Q: What does diffusion Monte Carlo on cohesion (with LDA's fixed nodes) give for α-LiAlO2 (space group R-3m)?
A: The cohesive energy E<sub>coh</sub> from diffusion quantum Monte Carlo is 5.69 eV/atom.